HSE06 ΔSCF on r2SCAN+rVV10 geometries predicts that a surface Zn atom (bonded to 3 O, and to O of the adsorbate; 1.4 Å below the adsorbate-free surface's top heavy atom) beside the adsorbed product of the step OH* + MeOH → OMe* + H2O on hydroxylated wurtzite ZnO(0001), with 5.6 bridging OH per nm² (coverage 0.92 per nm²) (remark: the slab has an unscreened polarization field; the slab's own field lowers the top's lines by roughly 0.2 eV against the substrate's; the product may have lower forms) has a core-level Zn 2p3/2 binding-energy shift (relative to the substrate's own line) of 0.34 eV.